With DFT (r2SCAN), we obtain for a-In-Zn-O (In:Zn = 5:1) containing an H_i defect (q = -1, d(H–In) = 1.87 Å, 2.00 Å, d$_{min}$(H···O) = 2.69 Å) (remark: a learned potential made the glass; this method's wavenumbers just missed their lab check) a highest harmonic wavenumber of H of 1360 cm-1 and a Bader charge of H of -0.45 e.
Calculations on an O vacancy holding one H in amorphous In-Ga oxide (In:Ga = 2:1) (charge -1, with H bonded to Ga at 1.57 Å, In at 2.03 Å, and 2.59 Å from the nearest O) with DFT (r2SCAN) (remark: a learned potential made the glass; this method's wavenumbers just missed their lab check) yield a highest harmonic wavenumber of H of 1944 cm-1 and a Bader charge of H of -0.46 e.
With DFT (r2SCAN), we obtain for an O vacancy occupied by a single H atom in amorphous In-Ga-Zn-O (In:Ga:Zn = 1:3:2) (q = -1, d(H–Zn) = 1.62 Å, d(H–Ga) = 1.84 Å, d$_{min}$(H···O) = 2.48 Å) (remark: a learned potential made the glass; this method's wavenumbers just missed their lab check) a highest harmonic wavenumber of H of 1656 cm-1 and a Bader charge of H of -0.48 e.
With DFT (r2SCAN), we obtain for interstitial H in amorphous In-Zn oxide (In:Zn = 1:3) (charge -1, with H bonded to Zn at 1.55 Å, Zn at 1.83 Å, Zn at 2.13 Å, and 2.14 Å from the nearest O) (remark: a learned potential made the glass; this method's wavenumbers just missed their lab check) a highest harmonic wavenumber of H of 1946 cm-1 and a Bader charge of H of -0.43 e.
Calculations on an O vacancy occupied by a single H atom in a-In$_2$O$_3$ (q = +1, d(H–In) = 1.85 Å, 1.89 Å, d$_{min}$(H···O) = 2.66 Å) with DFT (r2SCAN) (remark: a learned potential made the glass; this method's wavenumbers just missed their lab check) yield a highest harmonic wavenumber of H of 1570 cm-1 and a Bader charge of H of -0.44 e.
With DFT (r2SCAN), we obtain for an H-occupied O vacancy in amorphous In-Zn oxide with In:Zn = 2:1 (q = -1, d(H–In) = 1.76 Å, d(H–Zn) = 1.84 Å, d$_{min}$(H···O) = 2.27 Å) (remark: a learned potential made the glass; this method's wavenumbers just missed their lab check) a highest harmonic wavenumber of H of 1717 cm-1 and a Bader charge of H of -0.45 e.
With DFT (r2SCAN), we obtain for H_i defect in amorphous In-Ga-Zn oxide, cation ratio In:Ga:Zn = 4:2:3 (charge state -1, H–In bond lengths 2.00, 2.01 and 2.32 Å, nearest H–O distance 2.64 Å) (remark: a learned potential made the glass; this method's wavenumbers just missed their lab check) a highest harmonic wavenumber of H of 1262 cm-1 and a Bader charge of H of -0.50 e.
With DFT (r2SCAN), we obtain for an O vacancy holding one H in amorphous InGaZnO4 (cooled at 270 K/ps) (charge -1, with H bonded to Ga at 1.51 Å, and 2.24 Å from the nearest O) (remark: a learned potential made the glass; this method's wavenumbers just missed their lab check) a highest harmonic wavenumber of H of 2177 cm-1 and a Bader charge of H of -0.32 e.
With DFT (r2SCAN), we obtain for an O vacancy occupied by a single H atom in amorphous In-Ga-Zn-O (In:Ga:Zn = 4:1:1) (q = -1, d(H–Zn) = 1.62 Å, d(H–In) = 2.14 Å, d$_{min}$(H···O) = 2.55 Å) (remark: a learned potential made the glass; this method's wavenumbers just missed their lab check) a highest harmonic wavenumber of H of 1553 cm-1 and a Bader charge of H of -0.49 e.
Calculations on an O vacancy holding one H in amorphous In-Ga-Zn oxide (In:Ga:Zn = 1:1:2) (charge -1, with H bonded to Zn at 1.66 Å, Zn at 1.78 Å, and 2.54 Å from the nearest O) with DFT (r2SCAN) (remark: a learned potential made the glass; this method's wavenumbers just missed their lab check) yield a highest harmonic wavenumber of H of 1413 cm-1 and a Bader charge of H of -0.44 e.
Calculations on H_i defect in amorphous In-Ga-Zn oxide, cation ratio In:Ga:Zn = 5:1:6 (charge -1, with H bonded to Zn at 1.71 Å, In at 1.87 Å, Zn at 2.17 Å, and 2.62 Å from the nearest O) with DFT (r2SCAN) (remark: a learned potential made the glass; this method's wavenumbers just missed their lab check) yield a highest harmonic wavenumber of H of 1639 cm-1 and a Bader charge of H of -0.46 e.
Calculations on an H-occupied O vacancy in amorphous Ga-Zn oxide with Ga:Zn = 1:2 (q = +1, d(H–Ga) = 1.68 Å, d(H–Zn) = 1.75 Å, d$_{min}$(H···O) = 2.79 Å) with DFT (r2SCAN) (remark: a learned potential made the glass; this method's wavenumbers just missed their lab check) yield a highest harmonic wavenumber of H of 1547 cm-1 and a Bader charge of H of -0.44 e.
With DFT (r2SCAN), we obtain for H_i defect in amorphous In-Ga-Zn oxide, cation ratio In:Ga:Zn = 2:3:1 (charge -1, with H bonded to Zn at 1.67 Å, Ga at 2.04 Å, In at 2.17 Å, In at 2.32 Å, and 2.40 Å from the nearest O) (remark: a learned potential made the glass; this method's wavenumbers just missed their lab check) a highest harmonic wavenumber of H of 1457 cm-1 and a Bader charge of H of -0.50 e.
Calculations on an O vacancy holding one H in amorphous Ga-Zn oxide (Ga:Zn = 1:1) (charge +1, with H bonded to Zn at 1.68 Å, Zn at 1.75 Å, and 2.79 Å from the nearest O) with DFT (r2SCAN) (remark: a learned potential made the glass; this method's wavenumbers just missed their lab check) yield a highest harmonic wavenumber of H of 1438 cm-1 and a Bader charge of H of -0.44 e.
With DFT (r2SCAN), we obtain for an H-occupied O vacancy in amorphous In-Ga oxide with In:Ga = 1:1 (q = +1, d(H–In) = 1.76 Å, 1.99 Å, d$_{min}$(H···O) = 2.53 Å) (remark: a learned potential made the glass; this method's wavenumbers just missed their lab check) a highest harmonic wavenumber of H of 1748 cm-1 and a Bader charge of H of -0.40 e.
With DFT (r2SCAN), we obtain for H_i defect in amorphous In-Ga-Zn oxide, cation ratio In:Ga:Zn = 2:2:1 (q = -1, d(H–In) = 1.81 Å, d(H–Ga) = 1.91 Å, d$_{min}$(H···O) = 2.42 Å) (remark: a learned potential made the glass; this method's wavenumbers just missed their lab check) a highest harmonic wavenumber of H of 1518 cm-1 and a Bader charge of H of -0.43 e.
With DFT (r2SCAN), we obtain for an H-occupied O vacancy in amorphous Ga-Zn oxide with Ga:Zn = 2:1 (q = +1, d(H–Ga) = 1.68 Å, d(H–Zn) = 1.71 Å, d$_{min}$(H···O) = 2.60 Å) (remark: a learned potential made the glass; this method's wavenumbers just missed their lab check) a highest harmonic wavenumber of H of 1583 cm-1 and a Bader charge of H of -0.43 e.
Calculations on an H-occupied O vacancy in amorphous In-Zn oxide with In:Zn = 1:1 (q = -1, d(H–In) = 1.80 Å, 2.03 Å, d$_{min}$(H···O) = 2.64 Å) with DFT (r2SCAN) (remark: a learned potential made the glass; this method's wavenumbers just missed their lab check) yield a highest harmonic wavenumber of H of 1648 cm-1 and a Bader charge of H of -0.44 e.
Calculations on an H-occupied O vacancy in amorphous In-Ga oxide with In:Ga = 1:5 (q = -1, d(H–Ga) = 1.57 Å, d$_{min}$(H···O) = 2.74 Å) with DFT (r2SCAN) (remark: a learned potential made the glass; this method's wavenumbers just missed their lab check) yield a highest harmonic wavenumber of H of 1838 cm-1 and a Bader charge of H of -0.44 e.
With DFT (r2SCAN), we obtain for H_i defect in amorphous In-Ga-Zn oxide, cation ratio In:Ga:Zn = 10:1:1 (q = -1, d(H–In) = 1.73 Å, 2.20 Å, d$_{min}$(H···O) = 2.26 Å) (remark: a learned potential made the glass; this method's wavenumbers just missed their lab check) a highest harmonic wavenumber of H of 1830 cm-1 and a Bader charge of H of -0.39 e.
Calculations on an O vacancy occupied by a single H atom in amorphous In-Ga-Zn-O (In:Ga:Zn = 2:1:1) (q = -1, d(H–Ga) = 1.60 Å, d(H–In) = 2.10 Å, d$_{min}$(H···O) = 2.60 Å) with DFT (r2SCAN) (remark: a learned potential made the glass; this method's wavenumbers just missed their lab check) yield a highest harmonic wavenumber of H of 1752 cm-1 and a Bader charge of H of -0.47 e.
With DFT (r2SCAN), we obtain for an O vacancy occupied by a single H atom in amorphous In-Ga-Zn-O (In:Ga:Zn = 1:4:1) (q = +1, d(H–Ga) = 1.55 Å, 2.16 Å, d$_{min}$(H···O) = 2.58 Å) (remark: a learned potential made the glass; this method's wavenumbers just missed their lab check) a highest harmonic wavenumber of H of 1920 cm-1 and a Bader charge of H of -0.42 e.
Calculations on interstitial H in amorphous In-Zn oxide (In:Zn = 1:5) (charge -1, with H bonded to Zn at 1.67 Å, Zn at 1.73 Å, Zn at 1.93 Å, and 2.52 Å from the nearest O) with DFT (r2SCAN) (remark: a learned potential made the glass; this method's wavenumbers just missed their lab check) yield a highest harmonic wavenumber of H of 1461 cm-1 and a Bader charge of H of -0.44 e.
Calculations on an O vacancy occupied by a single H atom in amorphous In-Ga-Zn-O (In:Ga:Zn = 3:1:2) (q = -1, d(H–In) = 1.77 Å, d$_{min}$(H···O) = 2.59 Å) with DFT (r2SCAN) (remark: a learned potential made the glass; this method's wavenumbers just missed their lab check) yield a highest harmonic wavenumber of H of 1657 cm-1 and a Bader charge of H of -0.43 e.
With DFT (r2SCAN), we obtain for an H-occupied O vacancy in amorphous In-Ga oxide with In:Ga = 1:2 (q = -1, d(H–In) = 1.77 Å, 2.10 Å, d$_{min}$(H···O) = 2.48 Å) (remark: a learned potential made the glass; this method's wavenumbers just missed their lab check) a highest harmonic wavenumber of H of 1618 cm-1 and a Bader charge of H of -0.45 e.
With DFT (r2SCAN), we obtain for interstitial H in amorphous In-Ga oxide (In:Ga = 3:1) (charge -1, with H bonded to In at 1.89 Å, In at 1.97 Å, and 2.52 Å from the nearest O) (remark: a learned potential made the glass; this method's wavenumbers just missed their lab check) a highest harmonic wavenumber of H of 1484 cm-1 and a Bader charge of H of -0.46 e.
With DFT (r2SCAN), we obtain for an O vacancy occupied by a single H atom in amorphous In-Ga-Zn-O (In:Ga:Zn = 3:2:1) (q = -1, d(H–In) = 1.79 Å, d$_{min}$(H···O) = 2.65 Å) (remark: a learned potential made the glass; this method's wavenumbers just missed their lab check) a highest harmonic wavenumber of H of 1451 cm-1 and a Bader charge of H of -0.42 e.
With DFT (r2SCAN), we obtain for H_i defect in amorphous In-Ga-Zn oxide, cation ratio In:Ga:Zn = 2:1:2 (q = -1, d(H–Zn) = 1.79 Å, d(H–In) = 1.83 Å, d$_{min}$(H···O) = 2.50 Å) (remark: a learned potential made the glass; this method's wavenumbers just missed their lab check) a highest harmonic wavenumber of H of 1645 cm-1 and a Bader charge of H of -0.46 e.
Calculations on an O vacancy holding one H in amorphous In-Ga-Zn oxide (In:Ga:Zn = 1:1:4) (charge +1, with H bonded to Ga at 1.58 Å, Zn at 1.75 Å, and 2.60 Å from the nearest O) with DFT (r2SCAN) (remark: a learned potential made the glass; this method's wavenumbers just missed their lab check) yield a highest harmonic wavenumber of H of 1945 cm-1 and a Bader charge of H of -0.44 e.
Calculations on a-Ga-Zn-O (Ga:Zn = 1:5) containing an H_i defect (charge state -1, H–Zn bond lengths 1.64, 1.78 and 1.95 Å, nearest H–O distance 2.68 Å) with DFT (r2SCAN) (remark: a learned potential made the glass; this method's wavenumbers just missed their lab check) yield a highest harmonic wavenumber of H of 1609 cm-1 and a Bader charge of H of -0.47 e.
With DFT (r2SCAN), we obtain for an O vacancy holding one H in amorphous Ga2O3 (charge -1, with H bonded to Ga at 1.53 Å, and 2.65 Å from the nearest O) (remark: a learned potential made the glass; this method's wavenumbers just missed their lab check) a highest harmonic wavenumber of H of 2067 cm-1 and a Bader charge of H of -0.41 e.
Calculations on an O vacancy holding one H in amorphous In-Ga-Zn oxide (In:Ga:Zn = 3:1:1) (charge +1, with H bonded to Zn at 1.86 Å, In at 1.97 Å, and 2.81 Å from the nearest O) with DFT (r2SCAN) (remark: a learned potential made the glass; this method's wavenumbers just missed their lab check) yield a highest harmonic wavenumber of H of 1110 cm-1 and a Bader charge of H of -0.46 e.